DFT results

Calculations on the (100) InPt2U2 surface [P4/mbm] (7.7 Å thick layer) with PBEsol+SOC (remark: not the ground state) yield a density of states N(E) averaged over approximately EF ± 0.2 eV of 2.395 states/eV per atom, a highest spin moment of any atom of 2.101 μB and a maximum on-site orbital magnetic moment (absolute value) of 2.633 μB.

With optB88-vdW, we obtain for the (10-10) AuCa3Ge2In3 surface [P-62m] (19.0 Å thick layer) a density of states N(E) averaged over approximately EF ± 0.2 eV of 0.320 states/eV per atom.

With GGA-PBEsol, we obtain for the (101) BaCo4P4Y surface [P4/mmm] (7.0 Å thick layer) a density of states N(E) averaged over approximately EF ± 0.2 eV of 0.607 states/eV per atom.

With r2SCAN meta-GGA, we obtain for the (0001) surface of Sc4Ir3 [R-3m] (7.3 Å film) a density of states N(E) averaged over approximately EF ± 0.2 eV of 0.588 states/eV per atom.

With HISS, we obtain for the (110) RhSnZn surface [F-43m] (4.3 Å thick layer) (remark: doubtful) a density of states N(E) averaged over approximately EF ± 0.2 eV of 0.264 states/eV per atom.

Calculations on the (110) surface of ThAu2In [Fm-3m] (5.0 Å film) with GGA-PBEsol (remark: doubtful) yield a density of states N(E) averaged over approximately EF ± 0.2 eV of 0.781 states/eV per atom.

With GGA-PBEsol, we obtain for the (100) surface of Hf2Ti3Ge4 [P21/c] (12.9 Å film) a density of states N(E) averaged over approximately EF ± 0.2 eV of 0.738 states/eV per atom.

With GGA-PBEsol, we obtain for the (100) HfScSn surface [P4/nmm] (6.3 Å thick layer) a density of states N(E) averaged over approximately EF ± 0.2 eV of 1.282 states/eV per atom.

Calculations on the (110) Co4CuSc5 surface [P4/mmm] (6.5 Å thick layer) with r2SCAN meta-GGA yield a density of states N(E) averaged over approximately EF ± 0.2 eV of 0.893 states/eV per atom.

Calculations on the (001) Mo5Ta2 surface [I4/mmm] (11.1 Å thick layer) with SOGGA yield a density of states N(E) averaged over approximately EF ± 0.2 eV of 1.410 states/eV per atom.

With r2SCAN meta-GGA, we obtain for the (11-20) AuHf4N2Zn surface [P-6m2] (6.4 Å thick layer) a density of states N(E) averaged over approximately EF ± 0.2 eV of 0.630 states/eV per atom.

With rev-vdW-DF2, we obtain for a (100)-oriented film of Hf2MgNi2 (roughly 7 angstroms thick, using the ordered phase's crystallographic axes, outermost hafnium atoms replaced by titanium) a density of states N(E) averaged over approximately EF ± 0.2 eV of 1.030 states/eV per atom, a spin polarisation in the vicinity of the Fermi level of 4.41 % and a highest spin moment of any atom of 0.111 μB.

Calculations on the (100) surface of ScAlGe [C2/m] (8.2 Å film) with DFT-LDA yield a density of states N(E) averaged over approximately EF ± 0.2 eV of 0.542 states/eV per atom.

With r2SCAN meta-GGA, we obtain for the (101) AsBaSc surface [P4/nmm] (15.9 Å thick layer) a density of states N(E) averaged over approximately EF ± 0.2 eV of 0.944 states/eV per atom.

With HSE06 hybrid DFT, we obtain for the (110) AgZn4 surface [I4/m] (13.0 Å thick layer) a density of states N(E) averaged over approximately EF ± 0.2 eV of 0.274 states/eV per atom.

With GGA-PBEsol, we obtain for the (0001) surface of CoPt2Al4 [R-3m] (6.8 Å film) (remark: doubtful: the average over energy may be far from the value at the Fermi level itself, and can even change the other way) a density of states N(E) averaged over approximately EF ± 0.2 eV of 0.211 states/eV per atom.

With GGA-PBEsol, we obtain for the (11-20) surface of CaScCu2Ge2 [P-3m1] (4.2 Å film) a density of states N(E) averaged over approximately EF ± 0.2 eV of 0.698 states/eV per atom.

With optPBE-vdW, we obtain for the (110) Ge2NiRuTi2 surface [Pmn2_1] (9.7 Å thick layer) a density of states N(E) averaged over approximately EF ± 0.2 eV of 0.742 states/eV per atom.

With HSE06 hybrid DFT, we obtain for the (110) Ba5Mg surface [P4/mmm] (6.1 Å thick layer) (remark: doubtful) a density of states N(E) averaged over approximately EF ± 0.2 eV of 1.032 states/eV per atom.

With optB86b-vdW, we obtain for a free-standing 2D crystal of S4SnW [Pmmn] (layer number N = 1) a density of states N(E) averaged over approximately EF ± 0.2 eV of 0.350 states/eV per atom.

Calculations on the (0001) surface of BaSn3 [P63/mmc] (10.8 Å film) with r2SCAN meta-GGA (remark: doubtful) yield a density of states N(E) averaged over approximately EF ± 0.2 eV of 0.288 states/eV per atom.

Calculations on the (001) surface of WPtAu [P4/nmm] (12.3 Å film) with optB88-vdW yield a density of states N(E) averaged over approximately EF ± 0.2 eV of 0.355 states/eV per atom.

Calculations on the (100) surface of Au4InSi [P-1] (4.5 Å film) with DFT-LDA (remark: doubtful) yield a density of states N(E) averaged over approximately EF ± 0.2 eV of 0.366 states/eV per atom.

With r2SCAN meta-GGA, we obtain for Ti5Ru4Ga [P4/mmm] (remark: doubtful) a density of states N(E) averaged over approximately EF ± 0.2 eV of 0.457 states/eV per atom.